Q: What does PET-MAD-S 1.6 (machine-learned potential) give for Zr4SeS (P-6m2)?
A: The isotropic shear modulus μ (Hill approximation) is 44.71 GPa, the isotropic Young's modulus in the Voigt–Reuss–Hill (VRH) scheme is 117.4 GPa, the elastic constant C11 is 136.5 GPa, the elastic constant C12 is 68.50 GPa, the elastic constant C13 is 89.14 GPa and the elastic constant C33 is 205.8 GPa.

Task: estimate the DFT (PBEsol) result for strontium hexafluoroplumbate (R-3).
Answer: isotropic shear modulus μ (Hill approximation) 16.67 GPa, isotropic Young's modulus in the Voigt–Reuss–Hill (VRH) scheme 44.41 GPa, elastic constant C11 69.13 GPa, elastic constant C12 34.91 GPa and elastic constant C13 19.85 GPa